Computed values

We ran HSE06 hybrid DFT on N substituting for O in Ti2OF5 [Imm2] (1 in 4) and found that its total spin moment ms of the cell is 3 μB and its largest atomic spin magnetic moment is 0.422 μB.